Computed values

When the etch step (*Si)2(*SiH)SiH + H2O2(g) → (*Si)(*SiH)SiH(OH) + *Si(OH) (H2O2 breaking the Si-Si back bond) on (2×1)-reconstructed Si(100) carrying one H on every dimer atom (1.18 nm² supercell) is calculated with r2SCAN+rVV10, the zero-point energy correction to the pre-reaction adsorption energy is 0.03 eV and the zero-point correction to ΔEr, infinitely separated reactants to product is 0.07 eV.